Simulation summary

1. HfCo2Ag (P4/mmm): BEEF-vdW (remark: without LO-TO splitting) highest optical phonon frequency at Γ 234 cm⁻¹
2. YInBr6 (C2): HSE06+D3 frequency of the highest optical mode at Γ in the computed cell 215.0 cm⁻¹, mixing energy relative to InBr3 and YBr3 in the C2/m structure 11.80 meV per atom
3. MgAuAl4 (C2/m): r²SCAN N(E) within ~0.2 eV of E_F 0.341 states/eV per atom
4. magnesium hafnate (C2/m): r2SCAN+D3(BJ) V/N 12.4 Å³ per atom
5. Cd3In3P3Se2S (Cm): HSE lattice parameter along the a axis 7.292 Å, lattice parameter b 12.63 Å, c 7.360 Å, mass density 5.007 g/cm^3, average nearest-neighbor distance ⟨d_NN⟩ 2.564 Å, β (conventional cell) 109.3 °
6. VCr3Ru4 (Im-3m): PBEsol+SOC N(E) within ~0.4 eV of E_F 1.321 states/eV per atom, largest on-site spin moment 1.858 μB, maximum absolute m_orb over all atomic sites 0.018 μB
7. palladium ditelluride (P-3m1), under uniaxial strain of -1.5% in the [0001] direction: LDA min. optical phonon freq. at Γ (imag. as negative) 84.12 cm⁻¹
8. Ta2Au3 (Fmmm): HSE N(E) within ~0.4 eV of E_F 0.512 states/eV per atom